Calculated properties

amorphous-phase InGaZnO4, In atom (neighbours O at 2.09, 2.14 and 2.17 Å; H at 2.25 Å; nearest metal Zn at 2.79 Å; 1.63 Å from the defect) with the most spin in its sphere at an O vacancy holding one H (charge 0; as H on metal; the missing O was bonded to 1 In and 3 Zn; nearest metals In at 1.6 Å, Zn at 2.2 Å, Zn at 2.3 Å, Zn at 3.0 Å and In at 3.2 Å)
functional: LAK on r2SCAN geometries
remark: a learned potential made the glass; it may ionize in a larger cell; this form is never the stable one in HSE06
s-like net spin within the atom's PAW radius: 0.138 electrons
p component of the local spin magnetization in the PAW sphere: 0.070 electrons
d component of the site-projected spin magnetisation (PAW sphere): 0.000 electrons

ZrO2 (polar orthorhombic Pca2₁) doped with Ga on 6.25% of the cation sublattice and charge-balanced by vacancies on 1.56% of O sites, (001) film at +2% biaxial strain, one quasi-random Zr30Ga2O63 cell, single domain, axis 1 the long one and 3 along the polarization as counted from fluorite
functional: r2SCAN+rVV10
remark: not checked against measurements
piezoelectric tensor element e33: -1.81 C/m2
piezoelectric tensor element e31: -2.31 C/m2
piezoelectric tensor element e32: -1.92 C/m2
piezoelectric tensor element e15: -0.42 C/m2
piezoelectric tensor element e24: 0.84 C/m2

tetragonal (P42/nmc) ZrO2 with Al on 6.25% of the cation sites, Sc on 6.25% of the cation sites and compensating vacancies on 3.12% of the O sites, stress-free, one quasi-random Zr28Al2Sc2O62 cell
functional: HSE06 on r2SCAN+rVV10 geometries
remark: not checked against measurements; the tetragonal cell is distorted, and is tetragonal only on average
calculated bandgap energy (counting any defect levels): 5.44 eV

clean Mo(110) surface, surface Mo atom (bonded to 10 Mo, and to S of the adsorbate; 0.1 Å above the adsorbate-free surface's top heavy atom) beside reacted MeSO3H (split into CH3OS (on Mo), O (on Mo) and OH (on Mo)), coverage 0.89 per nm²
functional: r2SCAN+rVV10
remark: other products may be lower
minimum Mo–Mo bond length: 2.66 Å
longest Mo-Mo bond distance: 3.18 Å
d(Mo–S_ads): 2.37 Å

amorphous Ga-Zn oxide (Ga:Zn = 1:1), Zn atom (neighbours O at 1.84, 1.89 and 2.13 Å; nearest metal Ga at 2.72 Å; 2.14 Å from the defect) at an O vacancy holding one H (charge 0; as H on metal; the missing O was bonded to 2 Ga and 2 Zn; nearest metals Ga at 1.6 Å, Ga at 1.7 Å, Zn at 2.1 Å, Zn at 2.4 Å and Zn at 2.9 Å)
functional: HSE06 on r2SCAN geometries
remark: a learned potential made the glass; this form is never the stable one in HSE06
s-like net spin within the atom's PAW radius: 0.025 electrons
p component of the local spin magnetization in the PAW sphere: 0.037 electrons
d component of the site-projected spin magnetisation (PAW sphere): 0.011 electrons

monoclinic HfO2 (P21/c), interstitial Mn
functional: r²SCAN
remark: a lower state may be missing
local magnetic moment on the Mn atom in charge state +4, within its PAW sphere: 2.68 Bohr magnetons
local magnetic moment on the Mn atom in charge state +3, within its PAW sphere: 3.53 Bohr magnetons
local magnetic moment on the Mn atom in charge state +2, within its PAW sphere: 2.81 Bohr magnetons
local magnetic moment on the Mn atom in charge state 0, within its PAW sphere: 2.93 Bohr magnetons
local magnetic moment on the Mn atom in charge state -1, within its PAW sphere: 2.38 Bohr magnetons
local magnetic moment on the Mn atom in charge state -2, within its PAW sphere: 1.40 Bohr magnetons

decomposition of adsorbed CHCHCCCHC to adsorbed CHCHC and adsorbed CCHC on the Ir(211) surface
functional: rev-vdW-DF2
remark: this method missed its lab check
barrier height from the adsorbed reactant to the transition state: 1.34 eV

wz-GaN with a cation-site La concentration of 4.17%, stress-free, one quasi-random Ga46La2N48 cell, single domain
functional: LDA
remark: the same calculation in r2SCAN+rVV10 missed its lab check
piezoelectric charge constant d33: 3.4 pm/V
piezoelectric charge constant d31: -1.8 pm/V
piezoelectric charge constant d15: -4.5 pm/V
substrate-clamped piezoelectric response d33,f along c: 2.41 pm/V

short-circuited Mo(110)/HfO2(001)/Mo(110) capacitor with a polar Pca2_1 film, 4 cation planes thick, bcc Mo strained to fit the film, abrupt single-domain model, polarization counted from cubic fluorite
functional: r2SCAN+rVV10
remark: not checked against measurements
average out-of-plane polar cation–anion displacement in the bulk: 0.29 Å

Al at the Σ17 (410)[001] symmetric tilt grain boundary in fcc Cu, substituting for Cu 2.2 Å from the boundary plane, one solute atom per 0.79 nm²
functional: r²SCAN
remark: this method missed its lab check
solute segregation energy, referenced to a substitutional site in bulk Cu (negative values favour segregation): 0.02 eV

the gas-phase reaction SiF4 → SiF3 + F
functional: a collision-limit estimate on r2SCAN-D4//PBE0-D3(BJ) with Lindemann falloff
remark: not checked against measurements
log10 of the upper-bound rate coefficient in s⁻¹ (300 °C, 100 Pa N2 buffer gas): -43.1

V_O near the Si4O5N2/Si(001) interface, 0.6 Å into the amorphous Si4O5N2 from interface 1, at a site bonded to 2 Si
functional: HSE06
remark: one site in one model; one charge is only metastable; this method missed its lab check
defect level for the vertical transition from charge +1 to 0, measured from the silicon valence band edge: 0.53 eV
E_rel (q: +1 → 0, after the vertical transition): 1.15 eV
total mass-weighted displacement, +1/0: 7.2 amu^½ Å

amorphous Al2O3 with 7.2 OH per 100 Å² of surface, reaction Mo(CO)6 → Mo(CO)5* + CO at a full inhibitor layer of butyl(dimethylamino)dimethylsilane (bound by SiMe2(nBu)(NMe2) + H* → SiC6H15* + C2H7N; 2.7 per nm²), less one molecule per cell,, 1.11 nm² cell, gas at 10 Pa
functional: transition-state theory on optB88-vdW//r2SCAN+rVV10
remark: not checked against measurements; one patch of a glass that a learned potential made; the reference layer relaxed to a lower form; the slab has a lower form; with estimated vibrations
log10 of the net turnover frequency in s⁻¹ at 150 °C, neglecting competing reactions: -13.7
log10 of the net turnover frequency in s⁻¹ at 250 °C, neglecting competing reactions: -11.2
log10 of the net turnover frequency in s⁻¹ at 350 °C, neglecting competing reactions: -9.4

the gas-phase dissociative ionization e⁻ + TiOBr → TiBr⁺ + O + 2 e⁻
functional: r2SCAN-D4//ωB97X-D3(BJ)
remark: not checked against measurements; an electronic state is unsure
thermodynamic threshold energy at 0 K: 14.12 eV

elementary step Rh(CH2CHCH2)2* + H* → Rh(CH2CHCH2)* + CH3CHCH2* on Rh(111)
functional: harmonic transition-state theory on r2SCAN+rVV10//rev-vdW-DF2
remark: the same calculation in rev-vdW-DF2 missed its lab check on barriers; the saddle is only one stage's, and another may be higher; DFT didn't follow the whole path; the slab's lower magnetic state isn't used
log10 of the forward rate constant in site⁻¹ s⁻¹ at 200 °C and unit coverages: 2.2
log10 of the forward rate constant in site⁻¹ s⁻¹ at 300 °C and unit coverages: 4.1
log10 of the forward rate constant in site⁻¹ s⁻¹ at 400 °C and unit coverages: 5.5
lg(k_rev/s⁻¹) at 300 °C, site-normalised, unit coverages: 6.7

Br⁻ formation from gaseous PCl2Br by electron-induced ion-pair dissociation, leaving PCl2⁺
functional: CCSD(T)//ωB97X-D3(BJ)
remark: not checked against measurements
thermodynamic threshold energy at 0 K: 7.89 eV

diamond cubic silicon (#227), complex of gallium on a lattice site and an interstitial iron atom, charge +1, spin 2, about Cs symmetry, nucleus: Si with 4 Si at 2.35 to 2.36 Å, 4.8 Å from the atom with the most spin, mean of 2 alike
functional: HSE06
atomic spin population (Voronoi partitioning): 0.031 electrons
spin-up minus spin-down s occupation in the atom's PAW sphere: 0.002 electrons
integrated p spin density inside the atomic PAW sphere: 0.014 electrons
N_d↑ − N_d↓ in the atom's PAW sphere: 0.001 electrons

native oxide of tungsten, modeled as amorphous WO3 with 4.1 OH per nm², reaction MoO2Cl2 → MoO2Cl* + Cl*, 1.46 nm² cell
functional: r2SCAN+rVV10
remark: not checked against measurements; one patch of a glass that a learned potential made
ΔE_r for forming the adsorbed products from the non-interacting reactants: -0.58 eV

Si27C18O45H54 supercell representing low-k OSG (SiCOH) with 2 terminal methyls per 3 Si, reaction Si-O + NH3 → Si-NH2 + H-O of one molecule with one Si-O bond, at one 1.63 Å bond picked for a low transition state, with the attacked Si bonded to 4 O, and the leaving O to 2 Si at an angle of 126° to the bond, in the product
functional: r2SCAN+rVV10
remark: the glass is a bond-switching model
d(Si–O) between the attacked and leaving atoms: 3.49 Å
separation between the Si under attack and the incoming molecule's N: 1.72 Å
r(N_mol···H_transferred): 1.94 Å
leaving O–transferred H separation: 0.98 Å

reaction of OH⁻ with GeH(GeH3)2-H (a germanium cluster model) in water that breaks the Ge–H bond, 2 further explicit waters, etchant at 1 mol/L, associative path
functional: LC-ωPBE-D3(BJ)/SMD//B3LYP-D4
remark: this method missed its lab check; no saddle was found, so a constrained structure stands in for it
ΔG_TS2 relative to the free reactants (Ge-H breaking, T = 25 °C): 116.7 kJ/mol

β-gallium oxide, silver substitutional on gallium, on the Ga site with 6 O neighbours at a mean 2.00 Å, net spin 0 μB at charge +2 and 1 μB at charge +1
functional: r2SCAN + one-dimensional multiphonon theory with HSE06 coupling
remark: one charge would lose its carrier to a band; the host also self-traps holes; the repulsion is overstated; depends on where the coupling is taken; such values missed their lab check badly, and real capture can be far faster
direct non-radiative multiphonon capture cross-section for holes at room temperature, defect initially in charge state +1: 2e-24 cm²

Ag diffusion along the Σ7 (321)[-111] symmetric tilt grain boundary in fcc Au
functional: RPBE
remark: the same calculation in r2SCAN missed its lab check; may depend on the cell's width
migration energy of the Ag interstitial or interstitialcy along [-111]: 0.48 eV
migration energy of the Ag interstitial or interstitialcy along [1-45]: 0.48 eV

alpha-quartz silica (#154), lithium substitutional on silicon
functional: r²SCAN
unpaired-electron count n_unp at a net charge of -3: 0.0

gaseous TaCl5(AsH3)
functional: PBE0-D3(BJ)
closest Ta-Cl separation between the central atom and its ligands: 2.262 Å
r_max(Ta–Cl), central atom to ligand: 2.330 Å
Ta-As bond length (central atom to ligand): 2.816 Å
central Ta atomic charge from intrinsic atomic orbitals: 1.23 e
QTAIM charge on the central Ta: 2.59 e

isolated neutral Si–Sn atom pair, lowest electronic state found, spin-unrestricted
functional: scalar-relativistic r2SCAN
net number of unpaired spins at a separation of 0.7 Å: 0.00
net number of unpaired spins at a separation of 0.8 Å: 0.00
net number of unpaired spins at a separation of 0.9 Å: 0.00
net number of unpaired spins at a separation of 1 Å: 0.00
net number of unpaired spins at a separation of 1.1 Å: 0.00
net number of unpaired spins at a separation of 1.2 Å: 0.00

[Ru(H2O)6]^3+ + SO4^2- = [Ru(SO4)(H2O)5]^+ + H2O (aqueous), ligand, in any protonation state: sulfate
functional: ωB97M-V/C-PCM//B3LYP-D4 with no outer waters
remark: the same calculation in ωB97M-V/SMD missed its lab check
log10 of the stability constant at 25 °C: 33.7

interstitial-type H defect near the boundary of non-crystalline HfO2 on non-crystalline InGa3Zn2O8, 3.8 Å into the amorphous HfO2 from interface 2, bonded to 1 O at charge +1, bonded to 3 Hf at charge -1
functional: HSE06
remark: one site in one model; a metastable level; includes a wider rearrangement of the stack; this method missed its lab check; includes rebonding
vertical defect level above the valence band edge of amorphous InGa3Zn2O8, charge state -1 to 0: 0.09 eV
E_rel (q: -1 → 0, after the vertical transition): 1.82 eV
total mass-weighted displacement, 0/-1: 16.3 amu^½ Å

double-layer α-In2Se3 with an AbBcA lower layer (4-fold side down) and a BaCcB upper layer (4-fold side up), at -1% biaxial strain, sites lettered from the bottom, anions in capitals
functional: rev-vdW-DF2
remark: not checked against measurements; a layer's own planes slip at some shifts, so it may keep its form only by symmetry
potential step ΔV (upper minus lower vacuum): 30.7 mV
frequency of the shearing vibration between rigid layers: 12.7 cm^-1
wavenumber of the rigid-layer breathing mode: 22.0 cm^-1
site-averaged interlayer electrostatic potential difference φ_upper − φ_lower: 31.0 mV

diamond-cubic germanium, complex of boron on a lattice site and an interstitial oxygen atom, at the measured lattice, charge -1, atom: O with 1 B at 1.37 Å and 1 Ge at 1.79 Å, part of the defect
functional: PBEsol ΔSCF on r2SCAN geometries
remark: such values missed their lab check; one k-point can split like atoms by about 0.3 eV
O 1s XPS chemical shift vs. interstitial O (q = 0): 0.33 eV

zinc-blende SiGe, complex of an interstitial fluorine atom and an interstitial oxygen atom, an ordered alloy, in its lowest form at each charge
functional: DD-r2SCAN
remark: not checked against measurements
trap level E_t − E_v (-/+): 0.37 eV
pressure coefficient of ε(+1/-1) − E_V: -23 meV/GPa
pressure coefficient of E_C − ε(+1/-1): 7 meV/GPa

the gas-phase dissociative ionization e⁻ + ZnFCl → ZnF⁺ + Cl + 2 e⁻
functional: ωB97M-V//ωB97X-D3(BJ)
remark: not checked against measurements
thermodynamic threshold energy at 0 K: 13.78 eV

monoclinic (P21/c) Hf0.5Zr0.5O2 with B on 12.5% of the cation sites and compensating vacancies on 3.12% of the O sites, stress-free, one quasi-random Hf14Zr14B4O62 cell
functional: r²SCAN
direction-averaged clamped-strain static permittivity: 16.8
smallest principal component of the clamped static dielectric tensor: 14.6
middle eigenvalue of the static dielectric tensor at fixed strain: 17.2
maximum principal value of the clamped static dielectric tensor (constant strain): 18.5